Simulation summary

Q: What does RPBE//rev-vdW-DF2 give for the reaction Al(CH3)2* + CuI* → Al(CH3)2I* + Cu* on Cu(111) (remark: the saddle is only one stage's, and another may be higher; DFT didn't follow the whole path)?
A: The reaction barrier referenced to the separately adsorbed reactants is 0.15 eV.

Task: estimate the r2SCAN+rVV10//rev-vdW-DF2 result for the Langmuir–Hinshelwood step cyclo[C(CHCH)CHCHCHCH](a) + O(a) → cyclo[C(CHC)CHCHCHCH](a) + OH(a) over Mo(110) (remark: the same calculation in rev-vdW-DF2 missed its lab check).
Answer: reaction barrier referenced to the separately adsorbed reactants 1.40 eV

Q: What does rev-vdW-DF2 give for the reaction Al(CH3)* + H* → Al* + CH4* on Al-terminated θ-CuAl2(001) (remark: this method missed its lab check; a lower minimum lies just before the saddle)?
A: The reaction barrier referenced to the separately adsorbed reactants is 1.43 eV.

Task: estimate the r2SCAN+rVV10//rev-vdW-DF2 result for acac(ads) + HCOOH(ads) → Hacac(ads) + HCOO(ads) on Ni(111) (Hacac: acetylacetone (enol), acac: acetylacetonate) (remark: the same calculation in rev-vdW-DF2 missed its lab check; the top lies below the separated reactants or products).
Answer: reaction barrier referenced to the separately adsorbed reactants -0.14 eV

Q: What does optB88-vdW//rev-vdW-DF2 give for the reaction MoH2* + H* → MoH* + H2* on Si-terminated tetragonal MoSi2(112) (remark: the same calculation in rev-vdW-DF2 missed its lab check; probably too high; only an estimate, as no saddle converged)?
A: The reaction barrier referenced to the separately adsorbed reactants is 0.91 eV.

Q: What does r2SCAN+rVV10//rev-vdW-DF2 give for the reaction step from RhF<sub>6</sub>* and BH<sub>2</sub>* to RhF<sub>5</sub>* and BH<sub>2</sub>F* on the Rh(111) facet (remark: the same calculation in rev-vdW-DF2 missed its lab check; the energy of spin polarization is rev-vdW-DF2's; the slab's lower magnetic state isn't used; further bonds break past the saddle)?
A: The reaction barrier referenced to the separately adsorbed reactants is 0.42 eV.

Task: estimate the optB88-vdW//rev-vdW-DF2 result for the reaction H2O* + Cl* → HCl* + OH* on Si/Ti-terminated C54-TiSi2(131) (axes a < b < c) (remark: the same calculation in rev-vdW-DF2 missed its lab check; freeing the products takes more than this barrier; a reactant or product has no intact minimum).
Answer: reaction barrier referenced to the separately adsorbed reactants 1.31 eV

Task: estimate the RPBE//rev-vdW-DF2 result for the Langmuir–Hinshelwood step cyclo[C(CHC)CHCCHCHCH](a) + O(a) → cyclo[C(CHC)CCCHCHCH](a) + OH(a) over Ru(0001) (remark: a much lower path may exist).
Answer: reaction barrier referenced to the separately adsorbed reactants 1.73 eV

Task: estimate the optB88-vdW//rev-vdW-DF2 result for the reaction Al(N(CH3)2)* + H* → Al* + HN(CH3)2* on Al-terminated Al3Ti(110) (remark: the same calculation in rev-vdW-DF2 missed its lab check; the saddle is only one stage's, and another may be higher; a lower minimum lies just before the saddle; DFT didn't follow the whole path).
Answer: reaction barrier referenced to the separately adsorbed reactants 1.29 eV

Q: What does RPBE//rev-vdW-DF2 give for the reaction of adsorbed WBr5 with adsorbed H to form adsorbed WBr4 and adsorbed HBr on the Si-terminated (112) surface of WSi2 in the tetragonal structure?
A: The reaction barrier referenced to the separately adsorbed reactants is 2.02 eV.

Task: estimate the optB88-vdW//rev-vdW-DF2 result for the elementary step Al(CH<sub>3</sub>CH(CH<sub>2</sub>)CH<sub>3</sub>)2* + TaBr<sub>5</sub>* → Al(CH<sub>3</sub>CH(CH<sub>2</sub>)CH<sub>3</sub>)2Br* + TaBr<sub>4</sub>* over Al<sub>3</sub>Ta(110) with Al termination (remark: the same calculation in rev-vdW-DF2 missed its lab check; a lower minimum lies just before the saddle; the top lies below the separated reactants or products).
Answer: reaction barrier referenced to the separately adsorbed reactants -0.07 eV

Q: What does rev-vdW-DF2 give for the reaction NH2* + NH* → NH3* + N* on Mo/N-terminated β-Mo2N(001) (remark: this method missed its lab check)?
A: The reaction barrier referenced to the separately adsorbed reactants is 1.03 eV.

Q: What does RPBE//rev-vdW-DF2 give for the AlH(CH<sub>3</sub>)<sub>2</sub>* + TiF<sub>4</sub>* ⟶ AlH(CH<sub>3</sub>)<sub>2</sub>F* + TiF<sub>3</sub>* step at the Al-terminated γ-TiAl (110) slab?
A: The reaction barrier referenced to the separately adsorbed reactants is 0.63 eV.

Q: What does RPBE//rev-vdW-DF2 give for the surface reaction Ti(NH<sub>2</sub>)F<sub>4</sub>(ads) + H(ads) → Ti(NH<sub>2</sub>)F<sub>3</sub>(ads) + HF(ads) on N/Ti-terminated TiN(100) (remark: a reactant or product has no intact minimum)?
A: The reaction barrier referenced to the separately adsorbed reactants is 1.44 eV.

Q: What does r2SCAN+rVV10//rev-vdW-DF2 give for the reaction Ta(CH<sub>3</sub>)<sub>3</sub>Cl<sub>2</sub>* + SiI<sub>3</sub>* → Ta(CH<sub>3</sub>)<sub>3</sub>Cl* + SiClI<sub>3</sub>* on the Si-terminated TaSi<sub>2</sub>(10-12) surface (remark: the same calculation in rev-vdW-DF2 missed its lab check)?
A: The reaction barrier referenced to the separately adsorbed reactants is 2.01 eV.

Q: What does rev-vdW-DF2 give for the Langmuir–Hinshelwood step AlCl(a) + H(a) → Al(a) + HCl(a) on the Al-terminated (100) face of RuAl (remark: this method missed its lab check; the path may rise further; only an estimate, as no saddle converged; the top lies below the separated reactants or products)?
A: The reaction barrier referenced to the separately adsorbed reactants is 1.13 eV.

Task: estimate the r2SCAN+rVV10//rev-vdW-DF2 result for the surface reaction CH<sub>3</sub>CH<sub>2</sub>C(O)CHCHCHCH* + O* ⟶ CH<sub>3</sub>CH<sub>2</sub>C(O)CCHCHCH* + OH* on the Co(0001) slab (remark: the same calculation in rev-vdW-DF2 missed its lab check; its magnetic state may differ from rev-vdW-DF2's).
Answer: reaction barrier referenced to the separately adsorbed reactants 1.46 eV

Q: What does r2SCAN+rVV10//rev-vdW-DF2 give for the reaction step from WOF<sub>4</sub>* and AlH<sub>2</sub>* to WOF<sub>3</sub>* and AlH<sub>2</sub>F* on the W(110) facet (remark: the same calculation in rev-vdW-DF2 missed its lab check)?
A: The reaction barrier referenced to the separately adsorbed reactants is 0.33 eV.

Q: What does rev-vdW-DF2 give for the reaction Ni(CH2CHCH2)(Cp)* + H* → Ni(CH2CHCH2)* + CpH* on Si-terminated NiSi2(111) (remark: this method missed its lab check; the path may rise further; only an estimate, as no saddle converged)?
A: The reaction barrier referenced to the separately adsorbed reactants is 0.90 eV.

Task: estimate the rev-vdW-DF2 result for the surface reaction CHCHCHCHC(CH)O* + O* ⟶ CHCHCHCHC(C)O* + OH* on the Ir(211) slab (remark: this method missed its lab check).
Answer: reaction barrier referenced to the separately adsorbed reactants 1.58 eV

Q: What does rev-vdW-DF2 give for the reaction Ta(NH)Br2* + H* → Ta(NH)Br* + HBr* on N-terminated ε-TaN(10-11) (remark: this method missed its lab check; a much lower path may exist; only an estimate, as no saddle converged)?
A: The reaction barrier referenced to the separately adsorbed reactants is 3.79 eV.

Q: What does RPBE//rev-vdW-DF2 give for the Langmuir–Hinshelwood step RuCl2(CO)3* + SiI3* → RuCl(CO)3* + SiClI3* on the mixed Ru–Si termination of RuSi(110) (structure type CsCl) (remark: further bonds break past the saddle)?
A: The reaction barrier referenced to the separately adsorbed reactants is 0.78 eV.

Task: estimate the RPBE//rev-vdW-DF2 result for the reaction NH3* + Cl* → NH2* + HCl* on Ni/Si-terminated NiSi(010) (axes b < a < c) (remark: a lower minimum lies just before the saddle; the top lies below the separated reactants or products).
Answer: reaction barrier referenced to the separately adsorbed reactants 1.21 eV

Task: estimate the RPBE//rev-vdW-DF2 result for the reaction Co(tmeda)Cl2* + AlH(CH3)2* → Co(tmeda)Cl* + AlH(CH3)2Cl* on Al/Co-terminated CoAl(110) (tmeda: tetramethylethylenediamine) (remark: may include the slab's own magnetism; only an estimate, as no saddle converged; further bonds break past the saddle).
Answer: reaction barrier referenced to the separately adsorbed reactants 0.55 eV